Within PET-MAD-S 1.6 (machine-learned potential), CaBeSi2As4 [I-4, No. 82] is found to have a polycrystalline shear modulus in the Voigt-Reuss-Hill approximation of 13.94 GPa, an isotropic Young's modulus in the Voigt–Reuss–Hill (VRH) scheme of 38.74 GPa, a C11 of 94.34 GPa, a C12 of 49.39 GPa, a C13 of 50.74 GPa and a C33 of 58.18 GPa. Within PBEsol, BaScO2F [P4/mmm, No. 123] is found to have a V/N of 14.2 A^3/atom. TiSeTe [F-43m, No. 216] was studied in r²SCAN, where its average DOS within approximately ±0.4 eV of the Fermi level equals 0.426 states/eV per atom, its polycrystalline shear modulus in the Voigt-Reuss-Hill approximation equals 18.92 GPa, its isotropic Young's modulus in the Voigt–Reuss–Hill (VRH) scheme equals 48.87 GPa, its C11 equals 59.82 GPa, its C12 equals 28.64 GPa and its C44 equals 21.54 GPa. Within vdW-DF-cx, wolframite-type ScTaO4 [P2/c] (-3% uniaxial strain along [010]) is found to have a V/N of 11.4 A^3/atom. CsO4I [I41/amd, No. 141] was studied in SevenNet-0+D3(BJ) (machine-learned potential), where its max. Γ phonon freq. (computed cell) equals 798.6 1/cm. Within PET-MAD-S 1.6 (machine-learned potential), GaVO4 [Cmcm] is found to have a V/N of 11.5 A^3/atom. Within v2-sregTM, GeO [P4/nmm, No. 129] is found to have a computed band gap of 0.97 eV. Within HSE06, Mo2Cr3Fe [R-3m, No. 166] (under 8 GPa) is found to have an average DOS within approximately ±0.2 eV of the Fermi level of 0.696 states/eV per atom.